[DFT-HSE06] Sn4Hf5 in #193, Bi_Sn (8-fold site), 1/16 substitution (remark: doubtful: it includes the strain energy of another functional's geometry): ΔE_sub = 0.57 eV
[rVV10] Mg2MnCl6 in C2/m: E_f = -1.81 eV/atom
[DFT-r2SCAN] Rb4SeTe(11-20) in #166, film thickness 11.6 Å: conduction band minimum below the vacuum level = 1.53 eV
[DFT-PBEsol] Sn2Cu2P3Sb in #5: E_f = 0.01 eV/atom
[PET-MAD-S 1.6 (machine-learned potential)] CoBaSi2 in #59, Ca_Ba, 1/8 substitution: ΔE_sub = 0.33 eV
[DFT-r2SCAN] AgF in P63/mmc, (10-10) surface, 7.9 Å film: conduction band minimum below the vacuum level = 5.21 eV
[HSEsol] Zr2Hf3Se10, Sn_Zr in a sheet, 1/4 substitution: ionization potential = 6.30 eV
[PET-OMat-S (machine-learned potential)] NiLaAs2(100) in #129, film thickness 9.9 Å: surface energy σ = 0.83 J/m^2
[DFT-r2SCAN] GaInV4C2(11-20) in #187, film thickness 7.4 Å: electronic density of states near the Fermi level (within about 0.2 eV) = 0.678 states/eV per atom
[DFT-PBEsol] Mn2Au3Al in P4mm, Pt substituting for Au (next to 4 Al, 1 Au and 5 Mn), 1 in 12: electronic density of states near the Fermi level (within about 0.4 eV) = 0.535 states/eV per atom, spin polarization near the Fermi level = -40.18 %, total magnetization of the cell = 32.06 μB, largest single-site spin moment (m_max) = 3.930 μB
[MACE-MPA-0 (machine-learned potential)] Zn6NiIrBa2 in #166: lowest Γ-point phonon frequency excluding acoustic modes (imaginary reported as negative) = 37.67 cm^-1
[DFT-r2SCAN] Os2SiGe in #4: strong optical absorption onset E_onset at 10 μm⁻¹ = 1.145 eV, 589 nm reflectivity = 46.42 %, RI at 589 nm = 4.591, RI at 193 nm = 3.301, optical extinction coefficient at a wavelength of 193 nm = 2.419
[r2SCAN+rVV10] ZrNi2Cu in I4/mmm, (100) surface, 7.6 Å film: work function = 4.12 eV
[DFT-PBEsol] Nb3Se4 in #176: E_f = -0.94 eV/atom
[PBEsol+DMFT] Fe15Si in #221, V_Fe^× (site 4 of 4), 32 atoms per supercell: largest long-lived d-shell local moment in the paramagnetic state = 2.205 μB, instantaneous d-shell moment (maximum over sites) = 2.568 μB
[vdW-DF2] Mg3Y3PdCu2 in P-62m, (10-10) surface, 19.2 Å film (remark: doubtful: it includes the strain energy of another functional's geometry): surface energy σ = 1.19 J/m^2
[DFT-r2SCAN] Sn2Ag in #139: electronic density of states near the Fermi level (within about 0.4 eV) = 0.379 states/eV per atom
[DFT-HSE06] AlZn2Ag4 in #65, Sn_Al, 1/4 substitution: electronic density of states near the Fermi level (within about 0.4 eV) = 0.241 states/eV per atom
[BLYP] Ga4ZnPt3Y2 in #21, Cu_Pt (4-fold site), 1/9 substitution: electronic density of states near the Fermi level (within about 0.4 eV) = 0.506 states/eV per atom
[r2SCAN+SOC] AlZn5Ag2 in #139: electronic density of states near the Fermi level (within about 0.4 eV) = 0.277 states/eV per atom
[DFT-r2SCAN] ReZrS4, Bi_Re in a sheet, 1/6 substitution: conduction band minimum below the vacuum level = 5.78 eV
[optPBE-vdW] In5AgLa6(100) in #65, film thickness 8.2 Å (remark: doubtful: it includes the strain energy of another functional's geometry): surface energy σ = 0.85 J/m^2
[DFT-PBEsol] Zr2WTi2C5 in R-3m, B substituting for C (next to 6 Ti), 1 in 20: electronic density of states near the Fermi level (within about 0.4 eV) = 0.263 states/eV per atom
[DFT-PBEsol] InAgSe2 in #166, Ru_Ag, 1/13 substitution: electronic density of states near the Fermi level (within about 0.4 eV) = 0.329 states/eV per atom